## clean GaAs (110) facet, reaction GeH4(g) → GeH3* + H* (dissociative adsorption; GeH3 goes to the Ga atom and H to the As atom) at two bonded surface atoms (bare Ga and bare As), periodic surface cell, 1.35 nm²
r²SCAN+rVV10 results
R(Ge-Ga) in the transition-state geometry, new bond: 2.62 angstrom
R(H-As) in the transition-state geometry, new bond: 1.88 angstrom
TS bond length of the Ge–H bond that is cleaved: 1.96 angstrom
lower bound on the imaginary vibrational wavenumber of the transition state: 704 cm⁻¹